Calculated properties

Ni adatom on Cu(111) by r²SCAN+rVV10 → distance to the nearest Cu atom (at the easiest hop's saddle) 2.29 Å, height above the clean surface's outermost atom (at the easiest hop's saddle) 1.78 Å, Bader charge (at the easiest hop's saddle) 0.11 e, magnitude of its Hirshfeld spin moment (at the easiest hop's saddle) 1.08 μB